{"formula": "LaZnGeBr", "sg": "R-3m", "xc": "r2SCAN+rVV10", "formation energy from the elements [eV per atom]": -1.2}
{"formula": "Cs₃O₇U₂", "sg": "Cmcm", "xc": "r2SCAN+U", "formation energy from the elements [eV per atom]": -2.9}
{"formula": "Al₂Ga₄Sc₃", "sg": "C2/m", "xc": "r2SCAN", "formation energy from the elements [eV per atom]": -0.6}
{"formula": "O₅Pu₂Se₂Ti₂", "sg": "I4/mmm", "xc": "r2SCAN", "formation energy from the elements [eV per atom]": -3.0}
{"formula": "KRbSe₂", "sg": "P6̄2m", "xc": "r2SCAN+rVV10", "formation energy from the elements [eV per atom]": -1.1}
{"formula": "CsH₂O₂P", "sg": "Pnma", "xc": "r2SCAN", "formation energy from the elements [eV per atom]": -1.4}
{"formula": "C₄N₅Rb", "sg": "P2₁/c", "xc": "r2SCAN", "formation energy from the elements [eV per atom]": 0.1}
{"formula": "B₄TaTi", "sg": "I4̄m2", "xc": "r2SCAN", "formation energy from the elements [eV per atom]": -0.9}
{"formula": "Mg2RhAu6", "sg": "C2/m", "xc": "r2SCAN", "formation energy from the elements [eV per atom]": -0.3}
{"formula": "B₆Lu₂Os", "sg": "Pbam", "xc": "r2SCAN", "formation energy from the elements [eV per atom]": -0.8}
{"formula": "Ge₃NiV₁₂", "sg": "Pmmm", "xc": "r2SCAN", "formation energy from the elements [eV per atom]": -0.3}
{"formula": "Ti2ZnAl3", "sg": "Cmmm", "xc": "r2SCAN", "formation energy from the elements [eV per atom]": -0.4}
{"formula": "C₃Hf₈N₃Zn₂", "sg": "P3̄m1", "xc": "r2SCAN", "formation energy from the elements [eV per atom]": -1.2}
{"formula": "Mg₂ZnZr", "sg": "P4mm", "xc": "r2SCAN", "formation energy from the elements [eV per atom]": -0.1}
{"formula": "Ag₃CaF₁₂Li₄", "sg": "Im3̄", "xc": "r2SCAN", "formation energy from the elements [eV per atom]": -2.5}
{"formula": "AgPuCl6", "sg": "R-3", "xc": "r2SCAN+U", "formation energy from the elements [eV per atom]": -1.4}
{"formula": "Ce₂O₉Th₃", "sg": "I4̄m2", "xc": "r2SCAN+U", "formation energy from the elements [eV per atom]": -4.1}
{"formula": "B₂CLaNiRh", "sg": "I4̄m2", "xc": "r2SCAN", "formation energy from the elements [eV per atom]": -0.6}
{"formula": "MoCo2Ru", "sg": "P4/mmm", "xc": "r2SCAN", "formation energy from the elements [eV per atom]": 0.1}
{"formula": "CsIrNbO₆", "sg": "Imma", "xc": "r2SCAN", "formation energy from the elements [eV per atom]": -1.8}
{"formula": "ClKO₃Pu", "sg": "Cmcm", "xc": "r2SCAN+U", "formation energy from the elements [eV per atom]": -2.5}
{"formula": "Ba₄Mn₃O₁₂Yb", "sg": "R3̄m", "xc": "r2SCAN+U", "formation energy from the elements [eV per atom]": -2.7}
{"formula": "C₆CrCs₂LiN₆", "sg": "Fm3̄m", "xc": "r2SCAN", "formation energy from the elements [eV per atom]": -0.2}
{"formula": "CdF₄Pd", "sg": "I4/mcm", "xc": "r2SCAN", "formation energy from the elements [eV per atom]": -1.9}